Computed values

## NbTaCo [Imma]
WC results
density of states within about 0.2 eV of the Fermi level: 1.268 states/eV per atom

## BaZrP<sub>2</sub>O<sub>8</sub> [C2/m], cell parameters taken from BaGeP<sub>2</sub>O<sub>8</sub>
HSE06 results
mean distance to the nearest neighbour: 1.654 Å
mean distance from the Zr site to its 6 nearest neighbours: 2.044 Å

## LaCoAl<sub>5</sub> [P4/mmm]
r2SCAN results
lattice constant a: 4.279 Å
lattice constant c: 7.054 Å
density: 4.278 g/cm³
mean distance to the nearest neighbour: 2.645 Å
shortest distance from Co to its first shell of neighbours: 2.493 Å
longest distance from Co to its first shell of neighbours: 2.493 Å

## NbPtCu<sub>4</sub> [F-43m]
AM05 results
formation energy: -0.17 eV per atom

## Pd<sub>2</sub>AgGa [P4/mmm]
HSE06 results
density of states within about 0.2 eV of the Fermi level: 0.239 states/eV per atom
mean Fermi velocity: 10.55 10⁵ m/s

## InSeS [P2<sub>1</sub>/c]
PET-MAD-S 1.6 (machine-learned potential) results
volume: 26.3 Å³ per atom

## CdY<sub>2</sub>O<sub>4</sub> [Cmcm]
r2SCAN results
electron effective mass: 0.41 electron masses

## TiW<sub>2</sub>Mo<sub>2</sub>C<sub>5</sub> [P3m1]
r2SCAN results
density of states within about 0.2 eV of the Fermi level: 0.318 states/eV per atom
spin polarisation near the Fermi level: 25.01 %
largest spin moment on one atom: 0.389 μB

## TiIrCu<sub>4</sub> [F-43m]
r2SCAN results
volume: 12.4 Å³ per atom

## Sc<sub>2</sub>YAl<sub>3</sub>N<sub>6</sub> [P3m1]
r2SCAN+rVV10 results
electron effective mass: 0.40 electron masses

## MgHg<sub>5</sub>Se<sub>4</sub>Te<sub>2</sub> [P31m]
r2SCAN results
highest zone-centre vibration of the computed cell: 254.2 cm⁻¹

## ordered GaTe<sub>0.5</sub>Se<sub>0.5</sub> [R3m]
mBEEF results
remark: doubtful: it includes the strain energy of another functional's geometry
formation energy: -0.47 eV per atom

## Cs<sub>2</sub>H<sub>2</sub>SSe [Pm], cell parameters taken from Rb<sub>2</sub>H<sub>2</sub>SSe
r2SCAN results
mean distance to the nearest neighbour: 1.995 Å
mean distance from the Cs site to its 10 nearest neighbours: 3.428 Å

## Y<sub>3</sub>Rh<sub>2</sub>Ag [P4/mmm]
SOGGA results
lowest optical phonon at the zone centre (negative if imaginary): 62.26 cm⁻¹

## PtPd<sub>6</sub>Au [Fm-3m]
HSE06 results
density of states within about 0.2 eV of the Fermi level: 1.327 states/eV per atom

## Li7TaO6 [R3], -1.2% uniaxial strain along [0001]
QSGW results
computed smallest direct gap: 8.410 eV

## Ti<sub>3</sub>VC<sub>3</sub>N [R3m]
PBEsol results
volume: 9.4 Å³ per atom

## cinnabar (mercuric sulfide) [P3<sub>2</sub>21], +1.6% equibiaxial strain in (11-20), other strain components zero
r2SCAN+D3(BJ) results
lowest optical phonon at the zone centre (negative if imaginary): 35.72 cm⁻¹

## MnP-type palladium monosilicide [Pnma], biaxially strained by -1.2% in the (100) plane
optB88-vdW results
density of states within about 0.2 eV of the Fermi level: 0.281 states/eV per atom

## Ba<sub>2</sub>GeSe<sub>4</sub> [Ama2]
TASK results
electron effective mass: 0.57 electron masses

## monoclinic indium tantalate
HSE06 results
computed band gap: 5.30 eV

## Sc<sub>2</sub>N [P6<sub>3</sub>mc], biaxially strained by +2.4% in the (11-20) plane
r2SCAN results
volume: 16.7 Å³ per atom

## ordered Mg<sub>0.5</sub>Zn<sub>0.5</sub>Pt<sub>3</sub> [Fm-3m]
PET-OMAD-S (machine-learned potential) results
formation energy: -0.44 eV per atom

## MoAl7 [P2/m]
PET-OMAD-S (machine-learned potential) results
formation energy: -0.07 eV per atom